First-principles data

Within r²SCAN, tetragonal InSb (space group No. 123) is found to have a calculated band gap of 0.0 eV. Measurements on InSb (cubic, F-43m) find a band gap of 0.18 eV (300 K).